Relaxed structures from a DFT study of B on Al's site at the As core of the 30° Shockley partial in AlAs (F-43m)

They can include metastable forms and reference structures, such as a clean host or a free molecule. Learned potentials proposed many of the starting structures, and made any amorphous part.

The defect in the dipole's cell (Al287As288B), relaxed in r2SCAN:
576
Lattice="21.4726 -19.6914 0.9582 20.3661 19.6914 -0.876 0 0 16.0645" pbc="T T T"
As 12.515 9.417 -0.377
Al 14.854 10.23 -0.254
Al 28.832 10.301 -0.319
As 17.216 6.134 -0.206
As 24.206 6.15 -0.178
Al 19.543 6.95 -0.174
Al 26.521 6.978 -0.233
As 19.52 9.409 -0.187
As 26.515 9.449 -0.238
Al 21.843 10.224 -0.183
As 14.882 12.694 -0.229
Al 17.217 13.511 -0.154
Al 24.172 13.495 -0.178
Al 17.279 3.677 -0.138
Al 24.265 3.687 -0.121
As 21.854 12.683 -0.147
As 17.278 15.972 -0.064
As 24.175 15.955 -0.1
Al 15.219 0.388 0.039
Al 22.069 0.405 0.027
Al 19.611 16.807 -0.042
As 12.977 -0.517 0.129
Al 26.906 -2.863 0.222
Al 12.963 -3 0.284
As 29.341 -6.954 0.383
As 31.693 -3.598 0.37
B 10.739 -6.251 0.479
Al 31.671 -6.083 0.473
As 10.749 -4.135 0.471
As 8.679 -6.923 0.57
Al 6.107 -2.909 0.713
Al 34.048 -2.817 0.826
As 6.158 -0.437 0.853
Al 3.919 0.442 0.958
As 41.281 -0.421 1.065
Al 38.98 0.413 1.129
As 34.213 -0.372 1.225
As 4.242 2.884 1.206
Al 6.606 3.67 1.271
As 6.658 6.134 1.373
Al 34.543 3.756 1.477
As 34.581 6.208 1.513
As 32.237 3.023 1.633
Al 9.002 6.931 1.554
Al 11.348 10.265 1.609
As 11.439 2.8 1.665
As 13.707 6.132 1.708
Al 29.955 7.009 1.653
As 29.938 9.454 1.674
As 9.621 -0.685 1.756
Al 13.761 3.671 1.784
Al 27.724 3.684 1.825
As 20.713 6.137 1.841
As 27.664 6.147 1.767
Al 16.04 6.952 1.789
Al 23.033 6.953 1.829
As 16.026 9.414 1.765
As 23.009 9.412 1.818
Al 18.356 10.23 1.818
Al 25.327 10.227 1.773
As 25.366 12.681 1.789
As 30.08 -0.43 1.918
As 18.458 2.862 1.891
As 25.421 2.86 1.891
Al 20.778 3.679 1.901
As 18.375 12.691 1.855
Al 20.701 13.509 1.87
Al 23.063 16.803 1.935
As 23.254 -0.421 2.037
Al 25.561 0.402 2.002
As 20.744 15.97 1.959
As 16.301 -0.416 2.102
Al 11.788 0.382 2.052
Al 18.606 0.409 2.053
As 18.759 -16.814 2.208
Al 21.074 -15.985 2.17
As 21.141 -13.525 2.248
As 21.075 -3.691 2.18
Al 16.429 -2.871 2.207
Al 23.394 -2.876 2.182
Al 16.524 -12.686 2.308
Al 23.465 -12.708 2.256
As 16.526 -10.23 2.334
As 23.488 -10.247 2.283
Al 18.839 -9.42 2.286
Al 25.817 -9.434 2.326
As 18.811 -6.962 2.269
As 25.808 -6.973 2.297
As 11.746 -6.912 2.253
Al 14.111 -6.161 2.305
Al 21.13 -6.149 2.251
As 14.13 -3.705 2.308
As 28.097 -3.691 2.271
Al 30.421 -2.832 2.306
Al 32.212 0.67 2.301
Al 11.863 -9.388 2.411
Al 28.138 -6.149 2.366
Al 9.577 -3.094 2.378
As 30.497 -10.281 2.468
As 32.842 -6.946 2.513
Al 7.331 -6.205 2.565
Al 35.187 -6.157 2.727
As 7.255 -3.761 2.671
Al 7.522 0.38 2.738
As 35.242 -3.695 2.815
Al 37.596 -2.882 2.91
As 2.846 -0.423 2.974
Al 0.553 0.421 3.033
As 37.818 -0.426 3.115
Al 35.516 0.379 3.215
As 7.829 2.8 3.263
As 35.663 2.864 3.445
Al 33.418 7.035 3.524
Al 10.192 3.584 3.606
As 10.185 6.069 3.59
As 12.516 9.416 3.64
Al 31.143 3.829 3.673
As 31.1 6.264 3.659
Al 12.513 6.939 3.693
Al 28.781 10.246 3.696
As 14.945 2.857 3.833
As 28.888 2.861 3.822
As 17.216 6.135 3.811
As 24.193 6.136 3.836
Al 19.543 6.951 3.842
Al 26.504 6.958 3.78
As 19.525 9.412 3.827
As 26.474 9.415 3.777
Al 14.852 10.235 3.762
Al 21.849 10.229 3.829
As 14.874 12.701 3.79
Al 24.202 13.507 3.818
As 21.947 2.857 3.918
Al 17.278 3.677 3.882
Al 24.256 3.677 3.892
As 21.875 12.691 3.859
Al 17.21 13.513 3.865
As 24.224 15.972 3.911
As 26.688 -0.422 4.044
Al 22.091 0.401 4.033
Al 28.992 0.382 3.962
As 17.261 15.974 3.961
Al 19.592 16.805 3.978
As 19.791 -0.421 4.053
Al 15.083 0.409 4.079
As 22.224 -16.809 4.172
Al 17.599 -15.99 4.231
Al 24.555 -15.984 4.18
As 17.596 -3.695 4.211
As 24.572 -3.698 4.213
Al 19.906 -2.876 4.178
Al 26.895 -2.87 4.246
As 12.748 -0.43 4.195
As 17.664 -13.524 4.302
As 24.627 -13.524 4.266
Al 19.979 -12.703 4.263
Al 26.962 -12.714 4.328
As 19.994 -10.241 4.293
As 26.996 -10.247 4.346
Al 15.357 -9.417 4.345
Al 22.316 -9.427 4.288
As 15.295 -6.965 4.311
As 22.297 -6.967 4.268
Al 17.621 -6.152 4.264
Al 24.625 -6.156 4.291
Al 12.954 -2.883 4.304
As 13.039 -10.2 4.405
As 29.344 -6.949 4.399
Al 10.686 -6.147 4.409
As 31.707 -3.588 4.381
Al 29.331 -9.426 4.451
Al 31.676 -6.078 4.487
As 10.646 -3.663 4.502
As 8.401 -6.994 4.602
Al 6.178 -2.904 4.725
Al 34.086 -2.846 4.829
As 6.44 -0.439 4.819
Al 4.099 0.411 4.942
Al 32.282 0.671 4.89
As 41.214 -0.421 5.094
Al 38.918 0.418 5.166
As 4.271 2.868 5.213
As 34.423 -0.437 5.26
Al 6.621 3.667 5.267
As 6.667 6.133 5.375
Al 34.561 3.776 5.471
As 34.578 6.231 5.519
Al 9.007 6.933 5.562
Al 11.349 10.268 5.623
As 11.399 2.789 5.708
As 32.279 3.004 5.652
As 13.698 6.123 5.729
Al 29.946 7.018 5.684
As 29.934 9.462 5.694
Al 13.743 3.657 5.811
Al 27.713 3.685 5.815
As 27.657 6.146 5.781
Al 16.035 6.948 5.805
Al 23.029 6.946 5.844
As 16.025 9.41 5.779
As 22.996 9.403 5.836
Al 18.356 10.227 5.832
Al 25.311 10.212 5.796
As 25.303 12.667 5.831
As 18.464 2.862 5.905
As 25.411 2.857 5.905
Al 20.782 3.677 5.917
As 20.711 6.133 5.856
As 18.381 12.688 5.864
Al 20.708 13.509 5.876
Al 23.069 16.807 5.935
As 30.276 -0.362 5.96
Al 18.623 0.409 6.037
Al 25.527 0.399 6.033
As 20.751 15.97 5.962
As 16.325 -0.42 6.056
As 23.228 -0.427 6.065
As 18.743 -16.81 6.227
Al 21.062 -15.982 6.188
As 21.068 -3.694 6.202
Al 16.434 -2.875 6.21
Al 23.387 -2.881 6.202
As 21.135 -13.521 6.265
Al 16.523 -12.676 6.322
Al 23.459 -12.699 6.272
As 16.516 -10.22 6.349
As 23.487 -10.239 6.3
Al 18.831 -9.415 6.303
Al 25.818 -9.426 6.343
As 18.79 -6.958 6.281
As 25.814 -6.963 6.314
Al 14.169 -6.169 6.346
Al 21.116 -6.151 6.266
As 14.138 -3.712 6.288
As 28.121 -3.669 6.283
Al 30.451 -2.794 6.318
Al 11.658 0.391 6.274
Al 11.887 -9.441 6.44
As 11.866 -6.996 6.405
Al 28.147 -6.134 6.382
As 30.499 -10.28 6.481
As 32.841 -6.944 6.53
Al 7.243 -6.219 6.635
Al 9.538 -3.016 6.634
As 7.234 -3.774 6.725
Al 35.185 -6.154 6.754
As 35.229 -3.693 6.857
Al 37.58 -2.873 6.938
As 2.874 -0.416 6.918
Al 0.574 0.421 7.001
Al 7.371 0.437 6.96
As 37.765 -0.412 7.174
As 9.543 -0.609 7.257
Al 35.464 0.449 7.303
As 7.784 2.857 7.304
As 35.656 2.914 7.472
Al 10.168 3.611 7.638
As 10.176 6.089 7.61
Al 33.418 7.02 7.555
Al 31.119 3.763 7.665
As 31.108 6.215 7.666
Al 12.511 6.946 7.711
As 12.518 9.421 7.656
Al 28.769 10.233 7.716
As 14.968 2.861 7.846
As 28.853 2.883 7.829
As 17.22 6.144 7.827
Al 26.498 6.944 7.799
As 19.519 9.411 7.845
As 26.466 9.401 7.795
Al 14.856 10.233 7.778
Al 21.84 10.223 7.849
As 14.887 12.697 7.803
Al 29.027 0.433 7.913
As 21.945 2.854 7.938
Al 17.288 3.689 7.894
Al 24.257 3.673 7.912
As 24.186 6.13 7.855
Al 19.545 6.953 7.858
As 21.843 12.682 7.885
Al 17.223 13.512 7.878
Al 24.157 13.497 7.853
As 24.174 15.957 7.932
As 26.725 -0.414 8.032
As 17.28 15.973 7.967
Al 19.613 16.806 7.99
As 19.756 -0.417 8.079
Al 15.239 0.419 8.072
Al 22.066 0.398 8.06
As 22.23 -16.81 8.177
Al 24.562 -15.985 8.183
As 17.583 -3.689 8.233
As 24.578 -3.694 8.226
Al 19.895 -2.872 8.198
As 12.995 -0.458 8.16
Al 17.602 -15.978 8.255
As 17.66 -13.513 8.32
As 24.63 -13.525 8.272
Al 19.977 -12.698 8.281
Al 26.967 -12.722 8.337
As 19.991 -10.236 8.308
Al 22.314 -9.424 8.305
As 22.291 -6.965 8.283
Al 24.622 -6.153 8.305
Al 17.633 -6.147 8.298
Al 13.016 -2.921 8.316
Al 26.904 -2.865 8.254
As 26.996 -10.253 8.359
Al 15.353 -9.416 8.371
As 15.318 -6.96 8.366
As 29.341 -6.953 8.414
As 31.693 -3.597 8.402
As 13.036 -10.214 8.459
Al 29.331 -9.43 8.466
Al 10.745 -6.307 8.5
Al 31.672 -6.082 8.505
As 10.781 -3.897 8.504
As 8.406 -7.016 8.62
Al 6.104 -2.901 8.743
Al 34.048 -2.815 8.858
As 6.153 -0.428 8.883
Al 3.913 0.443 8.99
As 41.282 -0.421 9.097
Al 38.981 0.415 9.161
As 4.238 2.887 9.239
As 34.213 -0.37 9.256
Al 6.598 3.686 9.304
As 6.656 6.146 9.405
Al 34.538 3.77 9.512
As 34.57 6.227 9.556
Al 9.002 6.935 9.587
Al 11.349 10.267 9.641
As 11.442 2.819 9.699
As 32.236 3.025 9.666
As 13.71 6.141 9.742
Al 29.952 7.009 9.688
As 29.936 9.454 9.706
As 9.6 -0.618 9.79
Al 13.765 3.682 9.818
As 27.662 6.141 9.8
Al 16.043 6.957 9.823
As 16.028 9.417 9.799
Al 25.312 10.216 9.812
As 25.308 12.673 9.845
As 18.458 2.862 9.924
As 25.419 2.856 9.925
Al 20.777 3.676 9.935
Al 27.723 3.68 9.859
As 20.709 6.134 9.874
Al 23.027 6.947 9.863
As 22.997 9.405 9.853
Al 18.358 10.231 9.853
As 18.379 12.692 9.891
Al 20.707 13.509 9.911
As 30.08 -0.429 9.95
Al 25.559 0.399 10.035
As 20.745 15.97 9.992
Al 23.063 16.802 9.969
As 16.304 -0.414 10.134
As 23.252 -0.424 10.07
Al 11.788 0.405 10.088
Al 18.608 0.409 10.087
As 18.758 -16.812 10.238
Al 21.074 -15.984 10.201
As 21.072 -3.693 10.214
Al 16.433 -2.871 10.244
Al 23.392 -2.879 10.215
As 21.14 -13.523 10.277
Al 16.517 -12.679 10.344
Al 23.464 -12.707 10.286
As 23.486 -10.246 10.313
Al 18.831 -9.416 10.322
As 18.793 -6.959 10.313
As 25.806 -6.973 10.327
Al 21.118 -6.15 10.287
As 14.136 -3.706 10.344
As 28.096 -3.69 10.303
Al 30.42 -2.831 10.338
Al 32.213 0.672 10.333
As 16.514 -10.222 10.372
Al 25.816 -9.434 10.357
Al 14.165 -6.166 10.397
Al 28.136 -6.149 10.397
Al 9.566 -3.019 10.431
As 30.498 -10.278 10.501
Al 11.887 -9.437 10.507
As 32.844 -6.945 10.545
As 11.863 -6.99 10.572
Al 7.247 -6.207 10.639
As 7.257 -3.757 10.698
Al 35.189 -6.156 10.759
As 35.243 -3.695 10.846
Al 7.505 0.412 10.77
Al 37.597 -2.883 10.942
As 2.847 -0.424 11.008
As 37.82 -0.427 11.146
Al 0.554 0.42 11.066
Al 35.517 0.379 11.245
As 7.821 2.822 11.297
As 35.663 2.864 11.473
Al 10.19 3.587 11.642
As 10.184 6.072 11.625
Al 33.417 7.036 11.59
Al 31.143 3.828 11.707
As 31.1 6.262 11.694
Al 12.513 6.94 11.728
As 12.516 9.416 11.673
Al 28.78 10.244 11.729
As 17.215 6.135 11.845
Al 26.504 6.957 11.812
As 26.473 9.414 11.81
Al 14.852 10.236 11.796
As 14.875 12.701 11.822
As 14.944 2.856 11.866
As 28.888 2.861 11.856
Al 17.277 3.676 11.915
Al 24.256 3.676 11.925
As 24.193 6.135 11.869
Al 19.543 6.951 11.877
As 19.525 9.411 11.863
Al 21.849 10.229 11.869
As 21.876 12.691 11.909
Al 17.21 13.513 11.899
Al 24.203 13.507 11.888
As 24.224 15.973 11.947
Al 28.992 0.382 11.995
As 21.947 2.856 11.952
As 17.262 15.973 11.993
Al 19.593 16.805 12.012
As 19.791 -0.422 12.087
As 26.688 -0.422 12.078
Al 15.083 0.407 12.11
Al 22.091 0.401 12.067
As 22.223 -16.809 12.203
Al 24.553 -15.983 12.213
As 17.598 -3.697 12.25
As 24.572 -3.698 12.245
Al 19.907 -2.877 12.214
As 12.747 -0.433 12.223
Al 17.599 -15.99 12.262
As 17.664 -13.524 12.332
As 24.627 -13.523 12.298
Al 19.979 -12.704 12.294
As 19.995 -10.242 12.323
Al 22.317 -9.427 12.319
As 22.298 -6.968 12.298
Al 17.622 -6.153 12.329
Al 24.625 -6.156 12.322
Al 12.954 -2.887 12.338
Al 26.895 -2.87 12.278
Al 26.962 -12.712 12.364
As 26.996 -10.246 12.379
Al 15.356 -9.415 12.396
As 15.297 -6.964 12.417
As 29.345 -6.948 12.43
As 31.707 -3.588 12.413
As 13.039 -10.199 12.514
Al 29.331 -9.425 12.484
Al 31.676 -6.078 12.519
As 10.643 -3.661 12.537
As 8.396 -6.996 12.634
Al 10.684 -6.146 12.608
Al 6.177 -2.901 12.75
As 6.442 -0.437 12.849
Al 34.086 -2.848 12.861
Al 32.283 0.669 12.922
Al 4.101 0.411 12.978
As 41.216 -0.422 13.127
Al 38.919 0.416 13.198
As 4.269 2.869 13.246
As 34.424 -0.439 13.29
Al 6.62 3.666 13.307
As 6.666 6.132 13.412
Al 34.566 3.761 13.506
As 34.59 6.211 13.561
Al 9.006 6.932 13.597
As 11.395 2.77 13.742
As 32.28 3.001 13.685
Al 29.949 7.016 13.718
As 29.934 9.457 13.725
Al 11.348 10.267 13.656
Al 13.736 3.646 13.845
Al 27.714 3.688 13.849
As 13.695 6.114 13.762
As 27.659 6.15 13.814
Al 16.031 6.943 13.838
As 16.023 9.406 13.812
Al 25.325 10.22 13.835
As 18.463 2.86 13.938
As 25.412 2.86 13.938
As 20.715 6.135 13.89
Al 23.034 6.951 13.879
As 23.007 9.408 13.872
Al 18.354 10.225 13.867
As 18.377 12.687 13.9
As 25.358 12.673 13.888
Al 20.703 13.509 13.917
As 30.277 -0.363 13.992
Al 20.782 3.678 13.95
As 20.751 15.97 13.997
Al 23.07 16.808 13.97
As 16.321 -0.426 14.087
As 23.23 -0.425 14.098
Al 18.619 0.407 14.071
Al 25.528 0.402 14.066
Al 21.063 -15.984 14.219
As 21.072 -3.693 14.236
Al 16.43 -2.881 14.245
Al 23.39 -2.878 14.235
As 18.744 -16.813 14.257
As 21.137 -13.523 14.295
Al 23.46 -12.7 14.305
As 23.489 -10.239 14.33
Al 18.84 -9.42 14.338
As 18.811 -6.962 14.323
As 25.817 -6.963 14.345
Al 21.13 -6.15 14.301
As 14.131 -3.719 14.323
As 28.122 -3.669 14.315
Al 11.655 0.365 14.31
Al 16.53 -12.683 14.357
As 16.527 -10.228 14.387
Al 25.82 -9.426 14.376
Al 14.101 -6.17 14.44
Al 28.149 -6.134 14.413
Al 30.451 -2.795 14.35
As 30.498 -10.28 14.514
Al 11.86 -9.386 14.536
As 32.839 -6.945 14.562
As 11.737 -6.916 14.728
Al 7.318 -6.217 14.701
Al 9.546 -3.089 14.688
Al 35.183 -6.155 14.786
As 7.225 -3.776 14.751
As 35.229 -3.694 14.889
Al 37.581 -2.875 14.97
As 2.876 -0.416 14.953
Al 0.576 0.421 15.034
Al 7.391 0.405 14.995
As 37.768 -0.416 15.206
As 9.558 -0.675 15.294
Al 35.467 0.439 15.335
As 7.791 2.833 15.334
As 35.662 2.9 15.504
As 10.176 6.081 15.642
Al 33.423 7.005 15.586
Al 10.169 3.601 15.67
Al 31.121 3.759 15.697
As 31.11 6.21 15.698
Al 12.509 6.941 15.743
Al 29.028 0.433 15.945
As 14.957 2.837 15.878
As 28.853 2.884 15.861
As 21.952 2.863 15.97
As 19.759 -0.413 16.111
As 26.726 -0.413 16.064
As 22.23 -16.81 16.21
Al 24.562 -15.986 16.217
Al 19.898 -2.869 16.23
Al 17.606 -15.985 16.287
As 24.63 -13.526 16.306
Al 19.983 -12.702 16.314
As 20.001 -10.241 16.341
Al 22.321 -9.425 16.337
As 22.304 -6.966 16.316
Al 24.63 -6.151 16.338
Al 17.645 -6.146 16.328
As 17.586 -3.688 16.265
As 24.581 -3.692 16.259
As 17.669 -13.521 16.352
Al 26.967 -12.724 16.373
As 26.997 -10.255 16.393
Al 15.36 -9.422 16.403
As 15.334 -6.966 16.396
As 13.048 -10.232 16.49
Al 29.33 -9.431 16.499
